| compound | case | method | remark | computed energy gap [eV] |
|---|---|---|---|---|
| NaCl-type NdN | r²SCAN-relaxed geometry | r2SCANh | 4f levels left out | 0.62 |